{"compound": "F-43m ZnSe(110) on Fd-3m Ge(110)", "method": "r2SCAN+rVV10", "valence band lineup (ZnSe measured from Ge) [eV]": -1.36, "observed": "the interface of Ge with ZnSe: valence band offset 1.52 eV (Ge's edge is the higher)"}
{"compound": "ZnSnSb2(100)/CdTe(100) junction, fit 2", "method": "r2SCAN+rVV10 with dielectric-dependent hybrid r2SCAN band edges", "remark": "not checked against measurements", "valence band lineup (ZnSnSb2 measured from CdTe) [eV]": 1.18, "conduction band lineup (ZnSnSb2 measured from CdTe) [eV]": -0.11}
{"compound": "ZnSe(110)/CuAlSe2(110) junction", "method": "r2SCAN+rVV10 with HSE06 band edges", "valence band lineup (ZnSe measured from CuAlSe2) [eV]": -0.48}
{"compound": "YF3(010)/CsO(011) junction", "method": "r2SCAN+rVV10 with HSE06 band edges", "valence band lineup (YF3 measured from CsO) [eV]": -8.03, "conduction band lineup (YF3 measured from CsO) [eV]": -0.94}